optB86b-vdW on r²SCAN geometries run on TiN in Fm-3m, gallium interstitial (remark: not checked against measurements) finished: solution energy of Ga relative to bulk Ga = 10.32 eV
r²SCAN with a full core hole run on amorphous Ga-Zn oxide (Ga:Zn = 1:5), hydroxyl's O at interstitial H (charge +1) (remark: such values missed their lab check; a learned potential made the glass; some sites include a lasting rearrangement of the glass) finished: O K-edge onset shift relative to the same atom without the defect, averaged over 28 sites = 1.69 eV, O K-edge absorption onset shift relative to the same atom without the defect, minimum over 28 sites = 1.00 eV, O K-edge absorption onset shift relative to the same atom without the defect, maximum over 28 sites = 2.12 eV, spread (1 s.d.) of the X-ray absorption onset shift at the oxygen K edge among 28 sites = 0.28 eV, average defect-induced shift in the oxygen K-edge absorption onset over the 5 sites with 1 Ga and 2 Zn bonded neighbours, each referenced to the same atom without the defect = 1.57 eV, per-atom defect-induced shift of the O K-edge onset, averaged over the 19 O sites coordinated by 3 Zn = 1.72 eV
DFT-r2SCAN run on fluorine incorporated in place of oxygen in an amorphous Ga-Zn-O network (Ga-to-Zn ratio of 1 to 1), O site originally coordinated by Ga (1.80 Å) and two Zn (1.85 and 1.96 Å) (remark: a learned potential made the glass; not checked against measurements; one site in one model; includes a lasting rearrangement of the glass) finished: Fermi level, counted upwards from the conduction band minimum, at which the ion takes two electrons and parts into a neutral O vacancy and a distant ion (charge +1) = -0.04 eV
RPBE ΔSCF on r²SCAN+rVV10 geometries run on bare Mo(110), F atom (bonded to C, and to Mo of the surface; one of 2 alike) of intact adsorbed CF3, coverage 0.89 per nm² (remark: not checked against measurements) finished: F 1s binding energy shift relative to F bonded to H in gas-phase HF (work function of the adsorbate-free surface added) = -3.60 eV
DFT-PBEsol run on saturated GaN(10-10) with one Ga–NH2 bond per topmost Ga and one N–H bond per topmost N, band of the antisymmetric N-H stretch of weakly hydrogen-bonded NH2 bonded to Ga (2 modes per cell) at the reacting site before the step N-H* + SiMe3(NMe2) → N-SiMe3* + HNMe2, slab model with a cell area of 1.0 nm² (remark: not checked against measurements) finished: integrated IR absorption intensity per cell, polarised along the surface normal = 0.4 km/mol
DFT-PBEsol run on C-doped Pca2₁ HfO2 with C substituting on 1.56% of the anion sublattice and compensating O vacancies on 1.56% of O sites, unclamped Hf32CO62 supercell, homogeneous polarization inversion via centrosymmetric Pbcm, O shifting across the cation planes (remark: the same calculation in r2SCAN+rVV10 missed its lab check; real films switch at far lower fields) finished: Ec,int from the path's maximum slope, forward direction = 18.8 MV/cm, Ec,int from the path's maximum slope, backward direction = 18.8 MV/cm
DFT-PBEsol run on rock-salt Al0.67Sc0.33N co-doped with 4.17 at.% Mg and 4.17 at.% Hf (cation basis), 0 GPa, Al28Sc16Hf2Mg2N48 quasirandom supercell, single configuration (remark: the same calculation in r2SCAN+rVV10 missed its lab check) finished: energy relative to the wurtzite phase = -3.4 meV per formula unit
harmonic transition-state theory on r²SCAN+rVV10//rev-vdW-DF2 run on the reaction AlH(CH3)2* → AlH(CH3)* + CH3* on Al/Co-terminated CoAl(110) precovered with 3.3 CH2CHCH2 per nm², 0.91 nm² cell (remark: the same calculation in rev-vdW-DF2 missed its lab check on clean surfaces' barriers; the saddle has no imaginary mode on a rigid slab; the energy of spin polarization is rev-vdW-DF2's; the barrier may be too low, as DFT didn't follow the whole path; the slab's lower magnetic state isn't used) finished: log10 k_fwd (s⁻¹) at 200 °C = 2.3, log10 k_fwd (s⁻¹) at 300 °C = 4.1, log10 k_fwd (s⁻¹) at 400 °C = 5.3, log10 of the reverse rate constant in s⁻¹ at 300 °C, per site at unit coverages = -4.6, log10 of the reactive sticking coefficient at 300 °C, neglecting site blocking by the layer = 0.0
r²SCAN with HSE06 band edges run on cubic BP, rhodium atom occupying a boron lattice site, best-case growth conditions for incorporation, μ_Rh = -0.95 eV and μ_B = -0.33 eV with the elemental standard states as zero (remark: not checked against measurements) finished: charge-state +2 formation energy (EF at the VB maximum) = 2.26 eV, charge-state +1 formation energy (EF at the VB maximum) = 2.60 eV, charge-state -1 formation energy (EF at the VB maximum) = 5.44 eV, defect formation enthalpy with the Fermi energy at midgap = 3.58 eV
PBEsol ΔSCF on r²SCAN+rVV10 geometries run on β-Si3N4(0001) with 6.0 NH2 and 6.0 NH per nm², C atom (in a molecule with no bond to the surface; bonded to 3 H and O; one of 3 alike) of intact adsorbed Si(nPr)(OMe)3, coverage 0.67 per nm² (remark: its lab check passed, but had no case like this) finished: EB(C 1s) (adsorbate-free surface E_vac = 0, calibrated to one experimental line) = 291.30 eV
PBEsol (partly with r²SCAN force constants) + T-matrix and Boltzmann transport run on β-SiC, cobalt atom occupying a silicon lattice site, uncharged, spin magnetic moment 1 μB (remark: the same calculation in r2SCAN missed its lab check; leaves out scattering by the defect's spin or reorientation; rough, as it's largely extrapolated to long waves; rough, as its spin state depends on the k-points; rough, as an atom is too loosely held to be harmonic) finished: κ_lat(300 K) at a defect concentration of 1×10²¹ cm⁻³ = 16.1 W/mK
DD-PBE0 on HSE06 geometries run on zircon-type ZrSiO4, complex formed by a phosphorus atom occupying a silicon lattice site and a phosphorus atom occupying a silicon lattice site, charge +1, spin 1/2, about Cs symmetry, nucleus: O with 1 Si at 1.61 Å and 2 Zr at 2.18 to 2.21 Å, 2.18 Å from the atom with the most spin (remark: this charge is never the stable one) finished: ¹⁷O Fermi contact term = 6.16 MHz, anisotropic part b of the ¹⁷O hyperfine interaction (A∥ = a_iso + 2b) = -2.11 MHz, integrated spin magnetization in the atom's Voronoi volume = 0.041 electrons
RPBE//rev-vdW-DF2 run on decomposition of SiH3N(CH3)2* to N(CH3)2* + SiH3* on C54-structured TiSi2(111) with Si termination and a precoverage of 17.6 Ti/nm², periodic surface cell of 1.36 square nanometres (remark: the program warned about an electronic state) finished: apparent activation barrier, referenced to the gas-phase reactant = -1.35 eV
HSE06 on r²SCAN geometries run on amorphous In-Zn mixed oxide with a molar In-to-Zn ratio of 2:1, In atom (bonded to 6 O at 2.06 to 2.33 Å) (the higher in coupling of 2 such), sample 6, generated by quenching, no defect introduced (remark: such values missed their lab check, which had only other elements; a learned potential made the glass; the sign means little, as η is near 1) finished: ¹¹⁵In quadrupolar coupling constant C_Q = -178 MHz
ωB97M-V/SMD//B3LYP-D4 run on the aqueous cleavage of the Si-Si bond of Si(NH2)3-SiH3 (a cluster model of silicon-rich nitride) by F⁻, 3 further explicit waters, etchant at 1 mol/L, associative path (remark: this method missed its lab check) finished: Gibbs free energy of the reactant complex relative to the separated reactants at 25 °C = 36.3 kJ/mol, Gibbs energy of activation Δ‡G for TS1 measured from the isolated reactants (formation of the Si-F bond, 25 °C) = 59.6 kJ/mol, free energy of intermediate 1 (adduct) at 25 °C with respect to the separated reactants = 48.7 kJ/mol, free energy of the second transition state (Si–Si bond breaking) with respect to the isolated reactants at 25 °C = 53.0 kJ/mol, Gibbs energy of the 2nd intermediate with respect to the infinitely separated reactants at 25 °C (bond ruptured, new group attached to the centre) = 26.7 kJ/mol, Gibbs energy ΔG of transition state 3 (hydrogen transfer step) with respect to infinitely separated reactants at 25 °C = 53.4 kJ/mol
r²SCAN on HSE06 geometries run on wurtzite AlN in P63mc, Ca on Al's site next to Ge on Al's site, charge +1, spin 1/2, about C1 symmetry, nucleus: Ge with 4 N at 1.81 to 1.88 Å, part of the defect, 5.25 Å from the atom with the most spin (remark: the isotropic part lacks core polarization) finished: isotropic hyperfine coupling A_iso of the ⁷³Ge nucleus = -0.26 MHz, b(⁷³Ge) (hyperfine tensor with A∥ = a + 2b) = -0.05 MHz